Calculated properties

[transition-state theory on r²SCAN+rVV10] clean W(110), reaction HfCl4 → HfCl3* + Cl* at a full inhibitor layer of phenol (bound by phenol → C6H5O* + ½ H2; 2.7 per nm²), less one molecule per cell,, 1.48 nm² surface unit cell, gas-phase pressure of 10 Pa (remark: not checked against measurements; the product can fall back, so it assumes a further step that takes 1 s; with estimated vibrations): log10(net TOF / s⁻¹) at 150 °C, without competing reactions = -5.5, log10(net TOF / s⁻¹) at 250 °C, without competing reactions = -4.3, log10(net TOF / s⁻¹) at 350 °C, without competing reactions = -3.6
[transition-state theory on rev-vdW-DF2//r²SCAN+rVV10] clean Cu(100), reaction [C4H9S]* + Hf(NMe2)4 → NMe2* + [C4H9S]Hf(NMe2)3* (Hf(NMe2)4 = tetrakis(dimethylamido)hafnium) at a full inhibitor layer of butanethiol (bound by BuSH → C4H9S* + ½ H2; 5.9 per nm²), 1.01 nm² surface unit cell, gas-phase pressure of 10 Pa (remark: not checked against measurements; a higher saddle may lie on the way; a product has no bond to the surface, and might desorb; a surface atom is drawn up, over an unknown barrier; an inhibitor lifts off the surface, over an unknown barrier; from a constrained structure, not a true saddle; includes a rearrangement of the surface; the top may be a constrained point on the way into the layer; with estimated vibrations): log10 of the backward rate constant (s⁻¹) at 250 °C = 7.6
[transition-state theory on optB88-vdW//r²SCAN+rVV10] Si(100)-2×1 fully covered by H–Si–Si–NH2 dimers with the same orientation along the row, (cyclopentadienyl)tris(dimethylamido)hafnium adsorbed, 1.18 nm² surface unit cell, gas-phase pressure of 10 Pa (remark: not checked against measurements): log10 of the equilibrium fractional coverage by the intact molecule at 250 °C, ignoring reactions = -7.4
[transition-state theory on r²SCAN+rVV10] a-SiO2 (4.1 OH/nm²), bis(1-dimethylamino-2-propoxo)nickel adsorbed on a full inhibitor layer of (dimethylamino)trimethylsilane (bound by SiMe3(NMe2) + H* → SiC3H9* + C2H7N; 2.8 per nm²), 1.45 nm² surface unit cell, gas-phase pressure of 10 Pa (remark: not checked against measurements; crowded by its periodic images; one patch of a glass that a learned potential made; the slab has a lower form; with estimated vibrations): log10 of the equilibrium fractional coverage by the intact molecule at 250 °C, ignoring reactions = -10.2
[transition-state theory on HSE06-D3(BJ)//r²SCAN+rVV10] amorphous Ta2O5 with 4.7 OH per nm², carrying the product of O-H* + Ru(EtCp)(NC4H4) → O-Ru(EtCp)* + pyrrole, reaction Ru(EtCp)* + H2 → RuH* + EtCpH, 1.27 nm² cell, gas at 10 Pa (remark: not checked against measurements; one patch of a glass that a learned potential made; the slab has a lower form): kB T² d ln k_des/dT for the gaseous product at 250 °C = 2.11 eV, log10 of the rate coefficient for desorption of the gaseous product in s⁻¹ at 250 °C = -1.5
[transition-state theory on rev-vdW-DF2//r²SCAN+rVV10] a-HfO2 (6.7 OH/nm²), reaction O-H* + ZrCl4 → O-ZrCl3* + HCl at a full inhibitor layer of aniline (bound by aniline + OH* → C6H6N* + H2O; 4.2 per nm²), less one molecule per cell,, 1.19 nm² surface unit cell, gas-phase pressure of 10 Pa (remark: not checked against measurements; one patch of a glass that a learned potential made; with estimated vibrations): log10(net TOF / s⁻¹) at 150 °C, without competing reactions = -0.2, log10(net TOF / s⁻¹) at 250 °C, without competing reactions = 0.8, log10(net TOF / s⁻¹) at 350 °C, without competing reactions = 0.5
[HSE06-D3(BJ)//r²SCAN+rVV10] hexagonal-phase La2O3(0001) hydroxylated to 10.0 OH groups/nm², reaction O-H* + MoCl5 → O-MoCl4* + HCl at a full inhibitor layer of aniline (bound by aniline + OH* → C6H6N* + H2O; 3.3 per nm²), 1.20 nm² supercell (remark: not checked against measurements; a surface atom is drawn up, over an unknown barrier; other bonds change too; the reference layer relaxed to a lower form; the slab has a lower form; the surface has many forms, and lower ones may exist): net reaction energy with reactants and products at infinite separation = -0.91 eV
[transition-state theory on r²SCAN+rVV10] clean (100) surface of TiN, MoO2Cl2 adsorbed on a full inhibitor layer of isopropanol (bound by iPrOH → C3H7O* + ½ H2; 5.0 per nm²), 1.78 nm² surface unit cell, gas-phase pressure of 10 Pa (remark: not checked against measurements; its electronic state is in doubt; the adsorbed precursor is ionized, so this holds only at about one per cell; with estimated vibrations): log10 of the equilibrium fractional coverage by the intact molecule at 400 °C, ignoring reactions = -6.4
[transition-state theory on rev-vdW-DF2//r²SCAN+rVV10] (0001) face of beta-Si3N4 with a mixed termination of 6.0 Cl and 6.0 NH per square nanometre, reaction Cl* + MoF6 → F* + MoF5Cl, 1.50 nm² surface unit cell, gas-phase pressure of 10 Pa (remark: this method missed its lab check on sticking probabilities; with estimated vibrations): log10(k/s⁻¹) from the adsorbed state at 250 °C = -5.9
[HSE06-D3(BJ)//r²SCAN+rVV10] amorphous MoO3 with 4.1 OH per nm² (a model of molybdenum's native oxide), carrying the product of O-H* + Ru(EtCp)(dmpd) → O-Ru(EtCp)* + Hdmpd, H2 adsorbed, 1.46 nm² supercell (remark: not checked against measurements; one patch of a glass that a learned potential made; the precursor's own reaction is doubtful): molecular adsorption energy (negative if bound) = -0.12 eV
[r²SCAN+rVV10] hydroxylated monoclinic ZrO2(-111), with 4.5 bridging OH per nm², carrying the product of O-H* + Mo(NtBu)2(NMe2)2 → O-Mo(NtBu)2(NMe2)* + HNMe2, H2 adsorbed, 1.33 nm² supercell: adsorption-induced change in cell dipole moment, positive with the positive end outward = 0.02 e Å, ZPE correction to E_ads = 0.06 eV, entropy change on adsorption (harmonic approximation, 250 °C, 1 bar) = -76 J/(mol K)
[r²SCAN+rVV10] amorphous WO3 with 4.1 OH per nm² (a model of tungsten's native oxide), carrying the product of O-H* + MoCl5 → O-MoCl4* + HCl, H2 adsorbed, 1.46 nm² cell (remark: one patch of a glass that a learned potential made; the precursor's own reaction is doubtful): d_min(H_molecule–Cl_surface) = 3.25 angstrom, q_Bader of the adsorbed molecule = 0.00 e
[transition-state theory on optB88-vdW//r²SCAN+rVV10] clean Ru(0001), reaction Si(OH)(OtBu)3 → Si(OH)(OtBu)2* + OtBu* (Si(OH)(OtBu)3 = tris(tert-butoxy)(hydroxy)silane) at a full inhibitor layer of butanethiol (bound by BuSH → C4H9S* + ½ H2; 5.7 per nm²), less one molecule per cell,, 1.57 nm² surface unit cell, gas-phase pressure of 10 Pa (remark: not checked against measurements; from a constrained structure, not a true saddle; with estimated vibrations): log10(k/s⁻¹) from the adsorbed state at 250 °C = -55.5
[transition-state theory on r²SCAN+rVV10] bare cubic TaN(100), distorted, reaction MoCl5 → MoCl4* + Cl* at a full inhibitor layer of pyridine (bound by pyridine → C5H4N* + ½ H2; 5.2 per nm²), less one molecule per cell,, 1.54 nm² surface unit cell, gas-phase pressure of 10 Pa (remark: not checked against measurements; each molecule is taken to wait as the bound ion; from a constrained structure, not a true saddle; the adsorbed precursor is ionized, so this holds only at about one per cell; the ideal slab's distortion is peculiar to this cell; the product can fall back, so it assumes a further step that takes 1 s; the top may be a constrained point on the way into the layer; with estimated vibrations): log10(net TOF / s⁻¹) at 250 °C, without competing reactions = 2.7, log10(net TOF / s⁻¹) at 400 °C, without competing reactions = 1.5, log10(net TOF / s⁻¹) at 550 °C, without competing reactions = 0.7
[HSE06-D3(BJ)//r²SCAN+rVV10] a-TiO2 (4.1 OH/nm²), reaction Ru(acac)2(CO)2 → Ru(acac)2(CO)* + CO (Ru(acac)2(CO)2 = bis(acetylacetonato)dicarbonylruthenium), 1.46 nm² supercell (remark: r2SCAN+rVV10 missed its lab check on barriers; one patch of a glass that a learned potential made): transition-state energy relative to the separated reactants = -0.06 eV, largest Ea from a path minimum = 1.64 eV
[r²SCAN+rVV10] clean Mo(110), reaction MoCl5 → MoCl4* + Cl* at a full inhibitor layer of butyltrihydroxysilane (bound by Si(nBu)(OH)3 → SiC4H11O3* + ½ H2; 5.2 per nm²), 1.54 nm² supercell (remark: not checked against measurements; includes a rearrangement of the surface; other bonds change too; the inhibitors move aside, over an unknown barrier; the reference layer relaxed to a lower form): energy change of reaction from isolated reactants to adsorbed products = 0.01 eV
[transition-state theory on r²SCAN+rVV10] bare NiAl(110), MoCl5 adsorbed on a full inhibitor layer of butanethiol (bound by BuSH → C4H9S* + ½ H2; 6.5 per nm²), 0.92 nm² cell (remark: not checked against measurements; the adsorbed precursor is ionized, so this holds only at about one per cell; with estimated vibrations): Arrhenius activation energy Ea,des for desorption of the intact molecule, T = 400 °C = 1.12 eV, log10 of the frequency factor for molecular desorption in s⁻¹ at 400 °C = 16.8, log10 of the molecular desorption rate constant in s⁻¹ at 250 °C = 6.0, log10 of the molecular desorption rate constant in s⁻¹ at 400 °C = 8.5, log10 of the molecular desorption rate constant in s⁻¹ at 550 °C = 10.0
[transition-state theory on optB88-vdW//r²SCAN+rVV10] bare (010) surface plane of NiSi (Pnma indexing, shortest cell edge along b), reaction RuCp2 → C10H9Ru* + H* (by C-H scission; RuCp2 = bis(cyclopentadienyl)ruthenium), 1.13 nm² surface unit cell, gas-phase pressure of 10 Pa (remark: r2SCAN+rVV10 missed its lab check on sticking probabilities; a higher saddle may lie on the way; assumes that the H is carried off; crowded by its periodic images; the adsorbed molecule has a nearly broken bond; the slab has a lower form; with estimated vibrations): log10(net TOF / s⁻¹) at 150 °C, without competing reactions = -3.6, log10(net TOF / s⁻¹) at 250 °C, without competing reactions = -0.6, log10(net TOF / s⁻¹) at 350 °C, without competing reactions = 1.5, log10(net TOF / s⁻¹) at 450 °C, without competing reactions = 2.9
[r²SCAN+rVV10] non-crystalline RuO2 skin on Ru(0001) carrying 3.8 OH groups per nm² (native oxide of ruthenium, modelled), pentakis(dimethylamido)tantalum adsorbed, 1.57 nm² supercell (remark: not checked against measurements; one patch of a glass that a learned potential made): molecular adsorption energy (negative if bound) = -2.51 eV